{"compound": "BaAgSF", "space_group": "No. 129", "method": "evGW0 from r2SCAN", "minimum direct band gap (evGW0) [eV]": 3.03}
{"compound": "zinc-blende CdS", "method": "evGW0 from r2SCAN", "minimum direct band gap (evGW0) [eV]": 2.50, "experiment": "band gap 2.42 eV (sphalerite, 298 K)"}
{"compound": "CaZn2P2", "space_group": "P-3m1", "method": "evGW0 from r2SCAN", "minimum direct band gap (evGW0) [eV]": 2.18}
{"compound": "α-Zn2V2O7", "method": "evGW0 from r2SCAN", "minimum direct band gap (evGW0) [eV]": 5.23}
{"compound": "perovskite YScO3", "method": "evGW0 from r2SCAN", "minimum direct band gap (evGW0) [eV]": 7.56}
{"compound": "Sr3Ga2O6", "space_group": "No. 148", "method": "evGW0 from r2SCAN", "minimum direct band gap (evGW0) [eV]": 5.60}
{"compound": "MgHg2Cd2Te5", "space_group": "No. 119", "method": "evGW0 from r2SCAN", "minimum direct band gap (evGW0) [eV]": 1.25}
{"compound": "Na4Ge2Si3O12", "space_group": "No. 167", "method": "evGW0 from r2SCAN", "minimum direct band gap (evGW0) [eV]": 7.56}
{"compound": "Sr3MgGeN4", "space_group": "No. 52", "method": "evGW0 from r2SCAN", "minimum direct band gap (evGW0) [eV]": 2.96}
{"compound": "AsO2", "space_group": "No. 62", "method": "evGW0 from r2SCAN", "minimum direct band gap (evGW0) [eV]": 7.28}
{"compound": "KTl(CN)4", "space_group": "No. 88", "method": "evGW0 from r2SCAN", "minimum direct band gap (evGW0) [eV]": 9.54}
{"compound": "Sr2Ca2Bi2S", "space_group": "No. 139", "method": "evGW0 from r2SCAN", "minimum direct band gap (evGW0) [eV]": 1.72}
{"compound": "Ca3Al2O6", "space_group": "No. 139", "method": "evGW0 from r2SCAN", "minimum direct band gap (evGW0) [eV]": 5.83}
{"compound": "Sn2GeSi", "space_group": "No. 122", "method": "evGW0 from r2SCAN", "minimum direct band gap (evGW0) [eV]": 0.57}
{"compound": "Ba2S3", "space_group": "No. 109", "method": "evGW0 from r2SCAN", "minimum direct band gap (evGW0) [eV]": 3.63}
{"compound": "BiGeTe3", "space_group": "No. 162", "method": "evGW0 from r2SCAN", "minimum direct band gap (evGW0) [eV]": 0.96}